Calculated properties

Formula, Case, Theory, Remark, "Shortest Cl-H···F hydrogen bond length, from adsorbate H to acceptor F [Å]", Largest change in Cl-H bond length on adsorption [Å]
"HCl adsorbed on TiN(111), with a full layer of F in the places of the next N", "coverage 1.08 per nm², intact", r2SCAN+rVV10, an idealized termination, 2.10, 0.004